Calculated properties

O at the Σ13 (510)[001] symmetric tilt grain boundary in bcc Mo (substituting for Mo 0.8 Å from the boundary plane, one solute atom per 0.76 nm²) was studied in r²SCAN (remark: this method missed its lab check; the solute relaxes over 1 Å off that site), where its energy change on moving the solute from an interstitial site in bulk Mo to the segregation site equals -2.42 eV.